First-principles data

formula; space group; case; theory; result
Co₂Ni₄Ge₃; No. 193; (101̄0) surface; r2SCAN; "DFT-r2SCAN adsorption energy of atomic hydrogen -0.69 eV; E_ads of CH₃ (r2SCAN) 0.49 eV; ΔE(H*) − ΔE(CH₃*) computed with r2SCAN -1.18 eV"
SmCoSi2; Cmcm; (110) surface; r2SCAN; DFT-r2SCAN adsorption energy of atomic hydrogen -0.33 eV